Calculated properties

Within DFT-r2SCAN, a Zn atom (bonded to 4 O; 3.06 Å from the defect) at interstitial H (charge -1; as H on metal; nearest metals In at 1.8 Å, Ga at 2.2 Å, Ga at 2.7 Å, Zn at 3.1 Å and In at 3.1 Å) in amorphous In-Ga-Zn oxide (In:Ga:Zn = 1:2:1) (remark: not checked against measurements; a learned potential made the glass; usually not the lowest form at this charge; without the cell's charged background, about 0.2 eV higher per unit of positive charge; with the core hole its sign may differ) is found to have an initial-state chemical shift of the Zn 1s binding energy from its mean in the defect-free film of 0.28 eV and an initial-state Zn 1s core-level shift (CLS) from the same atom's binding energy in the pristine structure of -0.05 eV.